Simulation summary

WRuNi2 (P4/mmm) | WC | DOS near E_F (about ±0.2 eV): 0.712 states/eV per atom | energy difference ΔE with respect to the I-4m2 phase: 8.35 meV atom⁻¹
Y3Ru2In (P4/mmm), -1% biaxial strain in the (110) plane | DFT (r2SCAN) | DOS near E_F (about ±0.2 eV): 0.501 states/eV per atom | E_strain: 1.916 meV atom⁻¹ | mean in-plane stress (negative in compression): -1.442 GPa
ordered RhCd0.5Hg1.5 (Cmmm), uniaxial strain ε = +3% along [010] | vdW-DF-cx | DOS near E_F (about ±0.2 eV): 0.406 states/eV per atom
ScPdCuGe2 (I-4m2), -1.2% biaxial strain in the (001) plane | rMS-RPBEl | DOS near E_F (about ±0.2 eV): 0.349 states/eV per atom | E_strain: 2.018 meV atom⁻¹ | mean in-plane stress (negative in compression): -1.217 GPa
TaAlCo4 (F-43m), same cell size and shape as TaNiCo4 | DFT (PBEsol) | DOS near E_F (about ±0.2 eV): 1.200 states/eV per atom
ZrCu2Ga (P63/mmc), same cell size and shape as ZrCu2Sn | MS0 | DOS near E_F (about ±0.2 eV): 0.489 states/eV per atom
NiAu4Li (P4/mmm) | hybrid DFT (HSE06) | DOS near E_F (about ±0.2 eV): 0.308 states/eV per atom
Mn2P (I4/mcm), shear strain of +2.4% between the [001] and [110] directions | DFT (r2SCAN) | DOS near E_F (about ±0.2 eV): 1.058 states/eV per atom | E_strain: 2.101 meV atom⁻¹ | τ_shear: 2.640 GPa
YAlSi (P-62m) | optB88-vdW | DOS near E_F (about ±0.2 eV): 0.337 states/eV per atom
Hf2Ir (I4/mcm) | GAM | DOS near E_F (about ±0.2 eV): 1.368 states/eV per atom
LaAl2Si2 (P-3m1), +1% biaxial strain in the (0001) plane | HISS | DOS near E_F (about ±0.2 eV): 0.313 states/eV per atom | E_strain: 1.978 meV atom⁻¹ | mean in-plane stress (negative in compression): 1.389 GPa
FeSi (Pm-3m), at 12 GPa | GW (G₀W₀@PBEsol) | DOS near E_F (about ±0.2 eV): 0.074 states/eV per atom
ordered Sr0.5Ca0.5Br (R-3m) | DFT (PBEsol) | DOS near E_F (about ±0.2 eV): 0.597 states/eV per atom | average Fermi velocity: 3.300 10⁵ m/s | G_VRH: 5.21 GPa | isotropic Young's modulus in the Voigt–Reuss–Hill (VRH) scheme: 13.91 GPa | elastic stiffness coefficient c11: 20.62 GPa | elastic stiffness coefficient c12: 7.73 GPa
LaSn2 (Fd-3m) | DFT (r2SCAN) | DOS near E_F (about ±0.2 eV): 0.731 states/eV per atom | direction-averaged Drude plasma frequency: 4.925 eV | (ρλ)_avg over directions: 13.41 10⁻¹⁶ Ω m²
Cu3Sn (Pm-3m) | LDA (VWN) | DOS near E_F (about ±0.2 eV): 0.290 states/eV per atom | average Fermi velocity: 10.79 10⁵ m/s
CaCu4Cd (F-43m) | DFT-LDA | DOS near E_F (about ±0.2 eV): 0.579 states/eV per atom